Computed values

F diffusion along the coincidence interface of Cu(111) with bcc Ta(110), matched at 14:10 surface cells, rotated by 10.2°, Ta strained by 3.1% and -2.7%; RPBE (remark: the same calculation in r2SCAN missed its lab check; an idealized interface); migration barrier of the F_Cu–V_Cu complex in the [-101] direction 1.37 eV; migration barrier of the F_Cu–V_Cu complex in the [1-21] direction 1.37 eV; Em of interstitial F along [-101] 1.09 eV; Em of interstitial F along [1-21] 1.09 eV